Calculated properties

formula & symmetry & system & theory & remark & result \\
\hline
W$_{2}$B & I4/mcm & Nb$_\text{W}$, site fraction 1/16 & r²SCAN & - & near-Fermi-level density of states (DOS, window half-width ≈ 0.4 eV) 0.496 states/eV per atom \\
MgPd$_{5}$Zn$_{2}$ & I4/mmm & neutral V$_\text{Mg}$, calculated in a cell of 32 atoms & HSE12s & - & near-Fermi-level density of states (DOS, window half-width ≈ 0.4 eV) 0.185 states/eV per atom \\
InSn$_{3}$Se$_{4}$ & P4/mmm & neutral V$_\text{Se}$ (next to 6 Sn), calculated in a cell of 32 atoms & r2SCAN+SOC & - & near-Fermi-level density of states (DOS, window half-width ≈ 0.4 eV) 0.234 states/eV per atom \\
B2 CoSi & - & Ti$_\text{Co}$, Ti doping level: 25% & LDA & - & near-Fermi-level density of states (DOS, window half-width ≈ 0.4 eV) 0.708 states/eV per atom; spin polarisation near the Fermi level -17.47 %; net spin magnetization integrated over the cell 1.149 μ_B; maximum spin magnetic moment on a single atom 0.408 μ_B \\
YAlSn$_{2}$ & P4/mmm & neutral V$_\text{Sn}$, calculated in a cell of 32 atoms & GGA-PBEsol & - & near-Fermi-level density of states (DOS, window half-width ≈ 0.4 eV) 0.475 states/eV per atom \\
ZrTiSe4 & P2/m & Bi substituting for Ti, 1 in 4 & GFN1-xTB (tight binding) & - & near-Fermi-level density of states (DOS, window half-width ≈ 0.4 eV) 0.850 states/eV per atom \\
La$_{3}$Co$_{2}$In$_{4}$ & P3 & neutral V$_\text{La}$, calculated in a cell of 27 atoms & LDA & - & near-Fermi-level density of states (DOS, window half-width ≈ 0.4 eV) 0.883 states/eV per atom; net spin magnetization integrated over the cell 0.001 μ_B; maximum spin magnetic moment on a single atom 0.002 μ_B \\
1T-VS$_{2}$ & - & - & rVV10 & - & near-Fermi-level density of states (DOS, window half-width ≈ 0.4 eV) 0.629 states/eV per atom; spin polarisation near the Fermi level 10.03 %; maximum spin magnetic moment on a single atom 0.565 μ_B \\
Ta8CaPd7 & Cm & close pair & r²SCAN & doubtful: the average over energy may be far from the value at the Fermi level itself, and can even change the other way & near-Fermi-level density of states (DOS, window half-width ≈ 0.4 eV) 0.699 states/eV per atom \\
Ti$_{4}$CdCu & Pmmn & - & GGA-PBEsol & - & near-Fermi-level density of states (DOS, window half-width ≈ 0.4 eV) 0.849 states/eV per atom; isotropic shear modulus μ (Hill approximation) 42.71 GPa; E$_{Hill}$ 114.7 GPa; maximum zone-centre vibrational frequency of the computational cell 294.4 cm⁻¹; ν$_{VRH}$ 0.343; longitudinal sound velocity v$_{l}$ (polycrystalline) 5.339 km/s \\
PdAl$_{5}$ & I4/mcm & Cd$_\text{Al}$ (9-fold site), site fraction 1/40 & HSE06 & - & near-Fermi-level density of states (DOS, window half-width ≈ 0.4 eV) 0.229 states/eV per atom \\
LaPd$_{6}$Cu$_{6}$ & C2/m & neutral V$_\text{Cu}$ (site 2 of 2), calculated in a cell of 26 atoms & GGA-PBEsol & - & near-Fermi-level density of states (DOS, window half-width ≈ 0.4 eV) 0.352 states/eV per atom \\
V$_{2}$MoGe$_{2}$ & P4/mbm & - & HSE06 & - & near-Fermi-level density of states (DOS, window half-width ≈ 0.4 eV) 0.555 states/eV per atom; isotropic shear modulus μ (Hill approximation) 105.8 GPa; E$_{Hill}$ 270.9 GPa; C$_{11}$ 344.6 GPa; C$_{12}$ 193.8 GPa; C$_{13}$ 124.2 GPa \\
Ga$_{2}$AlNAs$_{2}$ & Cm & neutral V$_\text{Al}$, calculated in a cell of 36 atoms & r2SCAN+D4 & - & near-Fermi-level density of states (DOS, window half-width ≈ 0.4 eV) 0.199 states/eV per atom \\
ScTi$_{2}$Al$_{4}$ & I4/mmm & - & r²SCAN & - & near-Fermi-level density of states (DOS, window half-width ≈ 0.4 eV) 0.823 states/eV per atom \\
Ti$_{2}$SiMoC$_{4}$ & P3m1 & - & r2SCAN+SOC & - & near-Fermi-level density of states (DOS, window half-width ≈ 0.4 eV) 0.373 states/eV per atom \\
Ti$_{3}$MoRh$_{2}$ & P$\bar{3}$m1 & Ru$_\text{Rh}$ (next to 8 Ti), site fraction 1/12 & r²SCAN & - & near-Fermi-level density of states (DOS, window half-width ≈ 0.4 eV) 0.415 states/eV per atom \\
Nb2Pd9In & P4/mmm & Zn substituting for Pd (site 4 of 4), 1 in 18 & OFR2 & - & near-Fermi-level density of states (DOS, window half-width ≈ 0.4 eV) 0.786 states/eV per atom \\
HfNi4Au & F-43m & - & GGA-PBEsol & - & near-Fermi-level density of states (DOS, window half-width ≈ 0.4 eV) 0.746 states/eV per atom \\
Nb$_{3}$Rh & Fm$\bar{3}$m & neutral Nb$_\text{Rh}$, calculated in a cell of 32 atoms & r2SCAN+SOC & - & near-Fermi-level density of states (DOS, window half-width ≈ 0.4 eV) 0.675 states/eV per atom \\
V$_{4}$MoCr$_{3}$ & Pmmm & Mn$_\text{Cr}$ (14-fold site), site fraction 1/12 & vdW-DF2 & - & near-Fermi-level density of states (DOS, window half-width ≈ 0.4 eV) 0.924 states/eV per atom \\
ordered PtS$_{0.25}$Se$_{1.5}$Te$_{0.25}$ & P1 & - & SOGGA & - & near-Fermi-level density of states (DOS, window half-width ≈ 0.4 eV) 0.291 states/eV per atom \\
MoN & P3m1 & - & WC & - & near-Fermi-level density of states (DOS, window half-width ≈ 0.4 eV) 0.561 states/eV per atom \\
WPt$_{6}$Ag & P4/mmm & neutral V$_\text{Pt}$ (next to 8 Pt and 4 W), calculated in a cell of 32 atoms & HSE06 & - & near-Fermi-level density of states (DOS, window half-width ≈ 0.4 eV) 0.475 states/eV per atom \\